Q: What does DFT-PBEsol give for a monovacancy adjacent to H in an interstitial position in Cu in Fm-3m (remark: not checked against measurements)?
A: The formation energy relative to the most stable H site is 1.03 eV.